Calculated properties

r2SCAN predicts that the recoil ejection of GeF from the surface of bare p(2×2) buckled-dimer (100) surface of germanium modified by adding 1.6 fluorine atoms per square nanometer (COM kick to GeF along the outward normal, 3 Ge-Ge bonds to slab, group's Ge at depth 1.68 Å from topmost atom, A_cell = 1.28 nm², T = 0 K) (remark: Bader's method divides the host's own bonds unreliably) has a pre-kick Bader charge of the kicked Ge of 0.63 e and an average QTAIM charge of the Ge atoms directly bonded to it before the impulse of 0.15 e.